At the rev-vdW-DF2//r²SCAN+rVV10 level, the reaction Ge2H6(g) → Ge2H5* + H* (dissociative adsorption; Ge2H5 goes to the Ge atom and H to the Si atom) at neighbouring atoms of two dimers in one row (bare Si and bare Ge) on unpassivated, adsorbate-free Si(001) surface, 2×1 (slab model with a 2.36 nm² lateral cell) (remark: r2SCAN+rVV10 missed its lab check on barriers) shows an activation barrier (from the adsorbed state) of 0.30 eV, a transition-state energy (relative to the separated reactants) of -0.35 eV, a reverse barrier of 1.52 eV and an overall barrier (largest rise from any state to a later one) of 0.30 eV.
At the harmonic transition-state theory on r²SCAN+rVV10//rev-vdW-DF2 level, the reaction AlCpI* → Al(Cp)* + I* on Al-terminated Al3Ti(110) (remark: the same calculation in rev-vdW-DF2 missed its lab check on barriers; only an estimate, as no saddle converged) shows a log10 of the forward rate constant in s⁻¹ (200 °C) of 9.1, a log10 of the forward rate constant in s⁻¹ (300 °C) of 9.7, a log10 of the forward rate constant in s⁻¹ (400 °C) of 10.0 and a log10 of the backward rate constant in s⁻¹ (300 °C, per site at unit coverages) of 9.4.
At the r²SCAN-D4//ωB97X-D3(BJ) level, the gas-phase dissociative ionization e⁻ + PtBr(CO)2 → PtBr(CO) + CO⁺ + 2 e⁻ (remark: not checked against measurements) shows a thermochemical threshold energy at 0 K of 15.31 eV.
At the r²SCAN + transition-state theory with r²SCAN vibrations level, a silicon vacancy (V_Si) in nickel disilicide (NiSi2) [Fm-3m] (remark: this method missed its lab check on diffusion in compounds) shows a log10 of the defect's own diffusion coefficient in cm²/s at 300 °C of -13.6.
At the HSE06 on r²SCAN geometries level, an O atom (bonded to 1 In, 1 Ga and 1 Zn at 1.83 to 2.04 Å) in amorphous In-Ga-Zn oxide (In:Ga:Zn = 5:1:6) (defect-free, quenched sample 1) (remark: such values missed their lab check; a learned potential made the glass) shows a quadrupole coupling C_Q of ¹⁷O of 5.59 MHz.
At the r²SCAN+rVV10//rev-vdW-DF2 level, SiOCH(CH2N(CH3)2)(CH3) on Ni/Si-terminated NiSi(111) (remark: the same calculation in rev-vdW-DF2 missed its lab check) shows a formation energy (against CH4(g), NH3(g), H2O(g), SiH4(g) and H2(g)) of 2.08 eV.
According to CCSD(T)//ωB97X-D3(BJ), the gas-phase dissociative ionization e⁻ + MeCp → C5H4⁺ (SMILES [C]1C=CC=C1) + CH3 + 2 e⁻ (parent molecule: methylcyclopentadienyl radical) (remark: not checked against measurements) has a thermochemical threshold energy at 0 K of 13.10 eV.
At the B2GP-PLYP-D3(BJ)//ωB97X-D3(BJ) level, the gas-phase dissociation HfF(NMe2)2 → HfF(NMe2) + NMe2 (remark: not checked against measurements) shows a bond dissociation energy at 0 K of 3.87 eV.
According to a collision-limit estimate on CCSD(T)//PBE0-D3(BJ), the gas-phase reaction InBr3(PH3) → InBr3 + PH3 (remark: not checked against measurements) has a log10 of an upper bound on the high-pressure rate constant in s⁻¹ (200 °C) of 10.3, a log10 of an upper bound on the high-pressure rate constant in s⁻¹ (300 °C) of 11.4 and a log10 of an upper bound on the high-pressure rate constant in s⁻¹ (400 °C) of 12.2.
According to rev-vdW-DF2, CCHCHCC(ads) → CCHCHC(ads) + C(ads) on Ir(211) (remark: this method missed its lab check; the barrier may be too low, as DFT didn't follow the whole path) has an activation barrier from the adsorbed reactant of 1.28 eV.
At the r²SCAN+rVV10 level, a C atom (in C6H6N; bonded to N and 2 C, and to Y of the surface) of the adsorbed product of the step OH* + aniline → NHPh* + H2O on (111) facet of Y2O3 in the bixbyite structure, hydroxylated to 3.1 bridging OH per nm² (at a coverage of 0.52/nm²) (remark: the product may have lower forms) shows a bond length C-N of 1.35 Å, a bond length C-C of 1.43 Å, a bond length C-Y (to the surface) of 3.06 Å and a height above the adsorbate-free surface's top heavy atom of 1.0 Å.
According to harmonic transition-state theory on RPBE//rev-vdW-DF2, SiN(CH3)2* -> N(CH3)2* + Si* on NbSi2(10-12) with Si termination (remark: a lower path, on which other bonds change too, may exist) has a log10 of the forward rate constant in s⁻¹ (200 °C) of 0.0, a log10 of the forward rate constant in s⁻¹ (300 °C) of 2.1, a log10 of the forward rate constant in s⁻¹ (400 °C) of 3.6 and a log10 of the backward rate constant in s⁻¹ (300 °C, per site at unit coverages) of 5.9.
At the PBEsol level, C at the Mo(110)/TiN(111) coincidence interface with N-terminated TiN (0.98 nm² of interface per solute atom, surface cell ratio 14:13, relative rotation 0.8°, residual TiN strain 0.2% / -2.7%) (remark: the same calculation in r2SCAN missed its lab check; an idealized interface, with no sites tried inside the TiN; the fracture surfaces are metastable) shows a Rice-Wang change in the work of separation per solute atom (negative if embrittling) (solute on the Mo fracture surface) of -0.81 eV.
At the ωB97X-D3(BJ) level, gaseous IrCl3(OH) (name: trichloro(hydroxo)iridium) shows a zero-point energy of 0.487 eV, a lowest harmonic wavenumber of 48 cm-1 and a highest harmonic wavenumber of 3815 cm-1.
According to ωB97M-V/C-PCM//B3LYP-D4, hydrolysis of the Ga–O bond in the Ga2O3 cluster model Ga(OH)F(H2O)-OGa(OH)2(H2O) by H2O in aqueous solution (microsolvated by 3 additional waters, hydrolysis in pure water) (remark: this method missed its lab check; includes the metal's uptake of water; the metal may hold too few waters; forms with a further bridge, which can be much lower, were left out) has a Gibbs energy of the reactant complex relative to the separated reactants (25 °C) of -17.5 kJ/mol, a Gibbs energy of the transition state relative to the separated reactants (Ga-O breaks, 25 °C) of 11.2 kJ/mol and a Gibbs energy of the product complex relative to the separated reactants (25 °C) of -6.8 kJ/mol.
According to scalar-relativistic CCSD(T), a neutral Be atom interacting with a neutral Hf atom in vacuum (lowest electronic state found, head-on collision, vs. center-of-mass energy) (remark: not checked against measurements) has a distance of closest approach (at 300 eV) of 0.574 Å, a distance of closest approach (at 1000 eV) of 0.3827 Å and a distance of closest approach (at 3000 eV) of 0.245 Å.
At the r²SCAN+rVV10 level, SnCl4 on amorphous Al2O3 with 7.2 OH/nm² (molecular adsorbate, areal density 0.90 nm⁻²) (remark: not checked against measurements; one small patch, and a learned potential made the glass; the surface is metastable, as it has a lower form) shows an adsorption energy (negative if bound) of -1.61 eV.
According to PBEsol, kotulskite (PdTe) [P63/mmc] (r2SCAN structure) has a mean Fermi velocity of 7.24 ×10⁵ m/s.
At the HSE06 ΔSCF on r²SCAN geometries level, an interstitial hydrogen atom adjacent to a zinc antisite on the gallium site (H_i–Zn_Ga) in IGZO (InGaZnO4) [P2/m] (Ga and Zn ordered in rows, charge 0, atom: O with 1 Ga at 1.86 Å and 3 Zn at 1.94 to 2.23 Å, 1.9 Å from the defect) (remark: such values missed their lab check) shows a core-level O 1s binding-energy shift (relative to the same site in the perfect crystal) of -0.39 eV and a core-level O 1s binding-energy shift (relative to the mean over O's sites in the perfect crystal) of -0.12 eV.
According to HSE06, a substitutional gold impurity adjacent to a substitutional aluminum impurity (Au_Si–Al_Si) in silicon (Si) (net spin moment: 1 μB for charge +1, 2 μB for charge 0) (remark: the spin is unsure; such values missed their lab check) has an emission width at 0 K (electron capture at charge +1) of 0.09 eV and an emission width at 0 K (hole capture at charge 0) of 0.05 eV.
According to RPBE//rev-vdW-DF2, the reaction Mo(C6H6)(CO)* → Mo(CO)* + C6H6* on Mo(110) precovered with 8.0 O per nm² (1.12 nm² cell) (remark: the barrier may be too high, as the path starts above the reactants' lowest state; the layer rearranges into a higher form than its reference, and a lower one may exist; only an estimate, as no saddle converged; it binds differently on the clean surface) has an energy of the transition state less that on the clean surface, both relative to the gas of 2.74 eV.
At the LDA level, a rutile (100) TiO2/HfO2 SL (2 and 1 cation planes in turn, stress-free, space group Pnn2, the ideal rutile cell's axes, single domain at 0 K and fixed strain) (remark: the same calculation in r2SCAN+rVV10 missed its lab check; the rutile cell can't hold a distortion that may lower it; the cell is polar, so this may be a frozen ferroelectric's response; undoped rutile TiO2 comes out much too soft) shows a mean static permittivity of 66.1, a static permittivity normal to the layers of 53.2, a static permittivity along a of 53.2, a static permittivity along b of 59.9 and a static permittivity along c of 85.2.
At the ωB97M-V/SMD//B3LYP-D4 level, the first intermediate in the aqueous cleavage of the Ga-O bond of Ga(OH)2(H2O)-OGa(OH)2(H2O) (a cluster model of Ga2O3) by HO2⁻ (keeping its O-O bond) (3 further explicit waters, etchant at 1 mol/L, a path on which the metal first binds the new group; at this point: with the bond whole and a new group other than water on the metal) shows a Ga-O Wiberg bond order (bond to the leaving group) of 0.73, an intrinsic atomic orbital charge on the central Ga of 1.34 e and an intrinsic atomic orbital charge on the leaving O of -0.99 e.
At the r²SCAN ΔSCF level, a nitrogen-on-arsenic substitution (N_As) in gallium(III) arsenide (GaAs) (charge 0, atom: Ga with 1 N at 2.07 Å and 3 As at 2.50 to 2.51 Å, 2.1 Å from the defect) (remark: such values missed their lab check, which had only other elements; one k-point can split like atoms by about 0.3 eV) shows a core-level Ga 2p binding-energy shift (relative to the perfect crystal) of 0.29 eV, an initial-state part of the Ga 2p shift (relative to the perfect crystal) of 0.16 eV and a final-state (screening) part of the Ga 2p shift (relative to the perfect crystal) of 0.13 eV.
At the B2GP-PLYP-D3(BJ)//ωB97X-D3(BJ) level, the gas-phase dissociative electron attachment e⁻ + SiH(NHtBu)2 → SiH(NHtBu) + NHtBu⁻ (remark: not checked against measurements) shows a thermochemical threshold energy at 0 K of 1.78 eV.
At the r²SCAN+rVV10 level, tetrakis(dimethylamido)hafnium adsorbed on a full inhibitor layer of hexanethiol (bound by HexSH → C6H13S* + ½ H2; 6.1 per nm²) on clean tungsten (110) surface (1.48 nm² of surface per supercell) (remark: not checked against measurements) shows a molecular adsorption energy (negative if bound) of -0.44 eV.
At the ωB97M-V/SMD//B3LYP-D4 level, the second intermediate in the aqueous cleavage of the Si-O bond of Si(CH2Cl)(OH)2-OSiH3 (a cluster model of a low-k film or a silane's monolayer) by water (3 further explicit waters, in pure water, associative path; at this point: adduct) shows a Si-O Wiberg bond order (bond to the leaving group) of 0.35, an intrinsic atomic orbital charge on the central Si of 1.78 e and an intrinsic atomic orbital charge on the leaving O of -0.84 e.
At the B2GP-PLYP-D3(BJ)//ωB97X-D3(BJ) level, the O-loss channel forming CN⁻ in DEA to gaseous NCO (parent molecule: the neutral radical of the isocyanato ligand) (remark: not checked against measurements) shows a thermochemical threshold energy at 0 K of 1.91 eV.
At the r²SCAN-D4//ωB97X-D3(BJ) level, the gas-phase dissociative electron attachment e⁻ + PtO(OH)2 → PtO(OH)⁻ + OH (remark: not checked against measurements) shows a thermochemical threshold energy at 0 K of -0.35 eV.
According to PBE0-D3(BJ)//ωB97X-D3(BJ), the gas-phase dissociative electron attachment e⁻ + WO2(OH)(OtBu) → WO2(OH) + OtBu⁻ (remark: not checked against measurements) has a thermochemical threshold energy at 0 K of 3.09 eV.
According to RPBE ΔSCF on r²SCAN+rVV10 geometries, a C atom (bonded to 3 H and C) of intact adsorbed MeCHO on Ru(0001), with a quarter layer of O in hcp hollows (2×2) (coverage 0.99 per nm²) (remark: the hole is probably overscreened in this small cell) has a core-level C 1s binding energy (from the Fermi level, calibrated to one measured line) of 285.63 eV.
At the scalar-relativistic r²SCAN level, a neutral Ag atom interacting with a neutral Sn atom in vacuum (ΔE = E_pair − ΣE_atom, lowest electronic state identified) (remark: not checked against measurements) shows an interaction energy (0.8 Å apart) of 654.8 eV, an interaction energy (0.9 Å apart) of 411.6 eV, an interaction energy (1 Å apart) of 266.2 eV, an interaction energy (1.1 Å apart) of 174.3 eV, an interaction energy (1.2 Å apart) of 112.7 eV and an interaction energy (1.3 Å apart) of 71.91 eV.